Computed values

compound  space group  theory  remark  harmonic average of the effective mass of holes over crystal directions [m_e]
trigonal CsNaSeO4  P-3m1  optB88-vdW  doubtful  4.292